Calculated properties

* gaseous SiHFI2, name: fluorodiiodosilane: binary-encounter-Bethe (BEB) theory on G0W0 levels//ωB97X-D3(BJ) (remark: not checked against measurements) 12 eV total electron ionisation (EI) cross-section 1.12 Å², 15 eV total electron ionisation (EI) cross-section 3.59 Å², 20 eV total electron ionisation (EI) cross-section 7.11 Å², 30 eV total electron ionisation (EI) cross-section 11.5 Å², 50 eV total electron ionisation (EI) cross-section 14.3 Å², 70 eV total electron ionisation (EI) cross-section 14.5 Å²
* gaseous CuF(OH), name: fluoro(hydroxo)copper: binary-encounter-Bethe (BEB) theory on G0W0 levels//ωB97X-D3(BJ) (remark: not checked against measurements) 12 eV total electron ionisation (EI) cross-section 0.00130 Å², 15 eV total electron ionisation (EI) cross-section 0.361 Å², 20 eV total electron ionisation (EI) cross-section 1.46 Å², 30 eV total electron ionisation (EI) cross-section 3.20 Å², 50 eV total electron ionisation (EI) cross-section 5.09 Å², 70 eV total electron ionisation (EI) cross-section 5.91 Å²
* gaseous W(vinyl)F5, name: pentafluoro(vinyl)tungsten: binary-encounter-Bethe (BEB) theory on G0W0 levels//ωB97X-D3(BJ) (remark: not checked against measurements) 12 eV total electron ionisation (EI) cross-section 0.0887 Å², 15 eV total electron ionisation (EI) cross-section 0.624 Å², 20 eV total electron ionisation (EI) cross-section 2.91 Å², 30 eV total electron ionisation (EI) cross-section 7.52 Å², 50 eV total electron ionisation (EI) cross-section 12.2 Å², 70 eV total electron ionisation (EI) cross-section 14.0 Å²
* gaseous Cu(OH)2, name: dihydroxocopper: binary-encounter-Bethe (BEB) theory on G0W0 levels//ωB97X-D3(BJ) (remark: not checked against measurements) 12 eV total electron ionisation (EI) cross-section 0.0955 Å², 15 eV total electron ionisation (EI) cross-section 0.794 Å², 20 eV total electron ionisation (EI) cross-section 2.19 Å², 30 eV total electron ionisation (EI) cross-section 4.26 Å², 50 eV total electron ionisation (EI) cross-section 6.39 Å², 70 eV total electron ionisation (EI) cross-section 7.21 Å²
* gaseous AsF2Cl, name: chlorodifluoroarsine: binary-encounter-Bethe (BEB) theory on G0W0 levels//ωB97X-D3(BJ) (remark: not checked against measurements) 12 eV total electron ionisation (EI) cross-section 0.00742 Å², 15 eV total electron ionisation (EI) cross-section 0.608 Å², 20 eV total electron ionisation (EI) cross-section 2.27 Å², 30 eV total electron ionisation (EI) cross-section 5.04 Å², 50 eV total electron ionisation (EI) cross-section 7.63 Å², 70 eV total electron ionisation (EI) cross-section 8.43 Å²
* gaseous HfCl3(OSiMe3), name: trichloro(trimethylsiloxo)hafnium: binary-encounter-Bethe (BEB) theory on G0W0 levels//ωB97X-D3(BJ) (remark: not checked against measurements) 12 eV total electron ionisation (EI) cross-section 0.216 Å², 15 eV total electron ionisation (EI) cross-section 3.25 Å², 20 eV total electron ionisation (EI) cross-section 10.2 Å², 30 eV total electron ionisation (EI) cross-section 19.4 Å², 50 eV total electron ionisation (EI) cross-section 26.6 Å², 70 eV total electron ionisation (EI) cross-section 28.0 Å²
* gaseous Si(O)H(OH), name: hydrido(hydroxo)oxosilicon: binary-encounter-Bethe (BEB) theory on G0W0 levels//ωB97X-D3(BJ) (remark: not checked against measurements) 12 eV total electron ionisation (EI) cross-section 0.0831 Å², 15 eV total electron ionisation (EI) cross-section 0.651 Å², 20 eV total electron ionisation (EI) cross-section 2.04 Å², 30 eV total electron ionisation (EI) cross-section 4.17 Å², 50 eV total electron ionisation (EI) cross-section 6.12 Å², 70 eV total electron ionisation (EI) cross-section 6.70 Å²
* gaseous NiI2, name: nickel diiodide: binary-encounter-Bethe (BEB) theory on G0W0 levels//ωB97X-D3(BJ) (remark: not checked against measurements) 12 eV total electron ionisation (EI) cross-section 1.36 Å², 15 eV total electron ionisation (EI) cross-section 3.89 Å², 20 eV total electron ionisation (EI) cross-section 7.17 Å², 30 eV total electron ionisation (EI) cross-section 11.0 Å², 50 eV total electron ionisation (EI) cross-section 13.4 Å², 70 eV total electron ionisation (EI) cross-section 13.5 Å²
* gaseous Si(iPr)F3, name: trifluoro(isopropyl)silane: binary-encounter-Bethe (BEB) theory on G0W0 levels//ωB97X-D3(BJ) (remark: not checked against measurements) 12 eV total electron ionisation (EI) cross-section 0.0220 Å², 15 eV total electron ionisation (EI) cross-section 0.612 Å², 20 eV total electron ionisation (EI) cross-section 3.04 Å², 30 eV total electron ionisation (EI) cross-section 7.65 Å², 50 eV total electron ionisation (EI) cross-section 12.0 Å², 70 eV total electron ionisation (EI) cross-section 13.5 Å²
* gaseous MoO2Br2, name: dibromodioxomolybdenum: binary-encounter-Bethe (BEB) theory on G0W0 levels//ωB97X-D3(BJ) (remark: not checked against measurements) 12 eV total electron ionisation (EI) cross-section 0.180 Å², 15 eV total electron ionisation (EI) cross-section 1.98 Å², 20 eV total electron ionisation (EI) cross-section 5.58 Å², 30 eV total electron ionisation (EI) cross-section 10.2 Å², 50 eV total electron ionisation (EI) cross-section 14.0 Å², 70 eV total electron ionisation (EI) cross-section 14.8 Å²
* gaseous GeCl3(OCH2CF3), name: trichloro(2,2,2-trifluoroethoxy)germane: binary-encounter-Bethe (BEB) theory on Hartree-Fock orbitals with an ωB97M-V threshold (remark: not checked against measurements) 12 eV total electron ionisation (EI) cross-section 0.0385 Å²
* gaseous CHCl3, name: trichloromethane: binary-encounter-Bethe (BEB) theory on G0W0 levels//ωB97X-D3(BJ) (remark: not checked against measurements) 12 eV total electron ionisation (EI) cross-section 0.0412 Å², 15 eV total electron ionisation (EI) cross-section 1.53 Å², 20 eV total electron ionisation (EI) cross-section 4.36 Å², 30 eV total electron ionisation (EI) cross-section 8.39 Å², 50 eV total electron ionisation (EI) cross-section 11.7 Å², 70 eV total electron ionisation (EI) cross-section 12.3 Å²